1. Ti2Si2O7 [C2/m]: PBE0 magnetic moment 0.0 μB/atom
2. Cu3POSe3 [Cm]: r2SCAN meta-GGA magnetic moment 0.0 μB/atom
3. β-NiUO4: r²SCAN+U+rVV10 magnetic moment 0.0 μB/atom
4. wollastonite (monocalcium silicate) [P-1]: HSE06 hybrid DFT magnetic moment 0.0 μB/atom
5. LaTi2Ir2 [I4/mmm]: r2SCAN meta-GGA magnetic moment 0.0 μB/atom
6. CuV4O11 [Cm]: r²SCAN+U+rVV10 (remark: the magnetic order is undecided) magnetic moment 0.1 μB/atom
7. Gd5Pd2Sb [I4/mcm]: r2SCAN meta-GGA magnetic moment 4.9 μB/atom
8. ScAl3 [P63/mmc]: r2SCAN meta-GGA magnetic moment 0.0 μB/atom
9. Ca2BiScO6 [P21/c]: r²SCAN+rVV10 magnetic moment 0.0 μB/atom
10. Ag8Hg3PdSn4Se16 [Cm]: r²SCAN+rVV10 magnetic moment 0.0 μB/atom
11. SrTe2S [P-42_1m]: r²SCAN+rVV10 magnetic moment 0.0 μB/atom
12. HfIrSn [P-62m]: r2SCAN meta-GGA magnetic moment 0.0 μB/atom
13. ferroelectric lithium metatantalate [R3c]: r²SCAN+rVV10 magnetic moment 0.0 μB/atom
14. CaZn2Si2 [I4/mmm]: r²SCAN+rVV10 magnetic moment 0.0 μB/atom
15. rhombohedral barium bismuth oxide: r2SCAN meta-GGA magnetic moment 0.0 μB/atom
16. ThBi2 [P4/nmm]: r²SCAN+rVV10 magnetic moment 0.0 μB/atom
17. Mg16Sn15SiP32 [I-4]: r²SCANh magnetic moment 0.0 μB/atom
18. Ru15CuB24 [P3m1]: r2SCAN meta-GGA magnetic moment 0.0 μB/atom
19. HgC3NH10I3 [P2_1/c]: r²SCAN+rVV10 magnetic moment 0.0 μB/atom
20. Ba4H6O [P4_2/nmc]: r2SCAN meta-GGA magnetic moment 0.0 μB/atom
21. Y3VO6 [R-3]: r2SCAN meta-GGA (remark: the magnetic order is undecided) magnetic moment 0.2 μB/atom
22. Ce3Pd4Si4 [Immm]: r2SCAN meta-GGA magnetic moment 0.0 μB/atom
23. Sc2RuIn [P4/mmm]: r2SCAN meta-GGA magnetic moment 0.0 μB/atom
24. CuCr2S4 [Fd-3m]: r2SCAN meta-GGA magnetic moment 0.7 μB/atom [lab value: saturation moment per atom 0.657 μB (spinel, 4.5 K)]